Computed values

With r2SCAN, we obtain for an O atom (bonded to 2 In, 1 Ga and 1 Zn; 3.65 Å from the defect) at an O vacancy holding one H (charge +1; as H on metal; the missing O was bonded to 1 Ga and 3 Zn; nearest metals Ga at 1.8 Å, Zn at 1.9 Å, Zn at 2.9 Å, Zn at 3.1 Å and Ga at 3.3 Å) in a-InGaZnO$_4$ obtained at a quenching rate of 3 K ps⁻¹ (remark: such values missed their lab check; a learned potential made the glass; includes a lasting rearrangement of the glass) a ¹⁷O C_Q of 2.12 MHz and an electric field gradient asymmetry parameter of 0.48.